Simulation summary

GdGePO (No. 166) | r²SCAN+rVV10 | electron mass (in the ab plane): 0.32 m_e | electron mass (along c): 1.4 m_e
CoNi$_{5}$ (No. 65) | r²SCAN+SOC | orbital moments (spins along a, Co): 0.085 μB | orbital moments (spins along b, Co): 0.088 μB